Calculated properties

DFT-r2SCAN predicts that Ac₄AuNaO₈ (Cmmm, No. 65) has a 2p-projected electron count per O site in the occupied bands of 4.8 and an occupied O 2p band center relative to the valence band maximum of -1.43 eV.
r2SCAN+U gives CsF₁₂Mo₃Rb₂ (R3̄m, No. 166) a volume per atom of 19 Å³/atom.
DFT-r2SCAN predicts that Na₄S₈Sm₃Tm (R3̄m, No. 166) has a volume per atom of 23 Å³/atom.
DFT-r2SCAN predicts that Ag₄Mo₂O₉ (P1̄, No. 2) has a Fermi-level density of states of 0.30 per eV per atom.
DFT-r2SCAN predicts that NiAu3As8 (R-3) has an ε2^inter(0.5 eV) of 35, an ε2^inter(0.75 eV) of 21, an ε2^inter(1 eV) of 20, an ε2^inter(1.25 eV) of 25, an ε2^inter(1.5 eV) of 30 and an ε2^inter(2 eV) of 29.
DFT-r2SCAN predicts that B₄Cr₂Mo (Immm, No. 71) has a Cr NQCC (absolute value) of 7.37 MHz and a highest zero-field quadrupole resonance frequency of the Cr nuclei of 3.69 MHz.
r2SCAN+rVV10 predicts that C₁₅H₈ClNO₂ (P1̄, No. 2) has a density of states effective mass for electrons of 10 m0, an effective DOS Nc (T = 300 K) of 8.5e+20 cm^-3, a splitting between the lowest and second-lowest conduction bands of 0.00 eV, an effective mass (holes) of 8.4 m0, a density-of-states mass md* for holes of 5.6 m0 and a valence band effective density of states Nv at 300 K of 3.3e+20 cm^-3.
r2SCAN shifted to the HSE06 gap with spin–orbit coupling predicts that BiCaCl₆K (P3̄1c, No. 163) has a n∞ of 1.82, a high-frequency dielectric constant ε∞ of 3.30, an index of refraction n for 589 nm light of 1.88, an optical birefringence (λ → ∞) of 0.033, a birefringence Δn at 589 nm of 0.038 and an Abbe number Vd of 17.
r2SCAN+rVV10 predicts that Ag₂AlScTe₄ (I4̄, No. 82) has an effective mass of electrons in the (001) plane of 1.2 m0 and a me* along c of 0.58 m0.
DFT-r2SCAN gives Mg16CoAl12 (Cm) a Fermi-level density of states of 0.35 per eV per atom.
DFT-r2SCAN gives Ti2Ge (P-62m) an unscreened intraband plasma energy of 2.65 eV, a smallest principal value of unscreened ħω_p of 1.64 eV, an energy of the lowest plasmon mode of 18.17 eV, a −Re(ε)/Im(ε) at a wavelength of 633 nm of 0.30, a solar absorptance αs (opaque) of 45 % and a VLT (10 nm film) of 34 %.
DFT-r2SCAN gives Ga₄PdRh₂Sr (R3̄m, No. 166) an E_f of -0.6 eV atom⁻¹.
r2SCAN+rVV10 predicts that AgCuPSe₄ (I4̄, No. 82) has an E_f of -0.1 eV atom⁻¹.
r2SCAN+U+rVV10 predicts that Cl₆CuFr₂Mn (I4/mmm, No. 139) has a volume per atom of 26 Å³/atom.
r2SCAN+rVV10 predicts that NiPdTe₄ (P2/m, No. 10) has an ε2^inter(3 eV) of 7.6 and an ε2^inter(5 eV) of 4.1.
DFT-HSE06 predicts that B₂O₆ScSr (R3̄, No. 148) has a magnitude of the largest O magnetic moment within atomic spheres of 0.12 μB.
DFT-r2SCAN gives TaNiRhZn (F-43m) a CIE 1976 lightness of 76, a color coordinate a* of 2, a CIELAB yellow-blue coordinate b* of -3 and a CIELAB chroma C* of 4.
r2SCAN+rVV10 gives Br₆GaHgPa (P3̄1c, No. 163) a theoretical minimum direct band gap with spin-orbit coupling of 0.70 eV.
DFT-r2SCAN predicts that Fe₄GaY₄ (C2/m, No. 12) has a Vzz at the Ga nucleus of 7.92 ×10²¹ V/m², an EFG asymmetry parameter η at the Ga site of 0.16, a Ga NQCC (absolute value) of 32.8 MHz and a highest zero-field quadrupole resonance frequency of the Ga nuclei of 16.5 MHz.
DFT-r2SCAN gives BaCa₁₁ (P6/mmm, No. 191) a Ba 5d contribution to N(EF) in states per eV per Ba atom of 1.09 and a Ca 3d contribution to N(EF) in states per eV per Ca atom of 0.78.
DFT-r2SCAN predicts that RhSiZr (P6̄2m, No. 189) has a real permittivity ε′ at 633 nm of 7.7 and an imaginary relative permittivity (2nk) at 633 nm of 22.
DFT-r2SCAN predicts that Al₈Mn₄Pr (I4/mmm, No. 139) has an average QTAIM charge of Pr of 1.30 e, an average QTAIM charge of Mn of -0.94 e and an average QTAIM charge of Al of 0.31 e.
DFT-r2SCAN predicts that Co₃Fe₂Ir₄ (C2/m, No. 12) has a net magnetic moment μ of 1.4 μB/atom.
DFT-r2SCAN gives Ag₃Al₂Au₃ (Pmmm, No. 47) an electronic density of states N(EF) with SO coupling of 0.26 per eV per atom.